[RPBE] monoclinic ZrHfSi2 (zirconium hafnium silicide) [P21/m]: density of states N(E) averaged over approximately E_F ± 0.2 eV = 0.244 states/eV per atom
[PBE] NaYC2O6 [C2]: minimum distance from Na to its nearest neighbors = 2.394 Å, longest Na–neighbour distance in the first coordination sphere = 2.616 Å
[PBE+D3(BJ)] tetragonal Ba3Si2 (barium silicide) [P43212]: elastic stiffness c13 = 24.61 GPa, elastic stiffness c33 = 62.72 GPa, elastic stiffness c44 = 24.13 GPa, Hill-averaged Poisson ratio = 0.281, longitudinal wave velocity of the polycrystalline aggregate = 3.478 km s⁻¹, transverse sound velocity v_t of the polycrystalline aggregate = 1.919 km s⁻¹
[PBE+D3(BJ)] monoclinic Sn5ZnO6 (tin zinc oxide) [Pm]: E_f = -1.30 eV atom⁻¹
[SevenNet-0 (machine-learned potential)] body-centered tetragonal C (remark: without LO-TO splitting): maximum zone-center phonon frequency (no LO-TO splitting) = 1362 cm-1; vs experimental value: C (diamond, Fd-3m): highest zone-centre phonon 1332 cm⁻¹ (single crystal, T2g, Raman)
[PBEsol] monoclinic GeHfN8Si4 [Pm], uniaxially strained by +2.25% along [010]: volume = 11.9 Å³ per atom
[PBEsol] trigonal GaAl2As3 (gallium aluminum arsenide) [P3m1], uniaxially strained by +0.8% along [1-100]: lattice parameter a = 4.035 Å, c lattice constant = 9.813 Å, crystallographic density D_x = 4.204 g cm⁻³, average nearest-neighbor distance ⟨d_NN⟩ = 2.458 Å, minimum distance from As to its nearest neighbors = 2.455 Å, longest As–neighbour distance in the first coordination sphere = 2.467 Å
[PBEsol] LaFeAl2O6 [I-42m] (remark: not the ground state): E_f = -2.60 eV atom⁻¹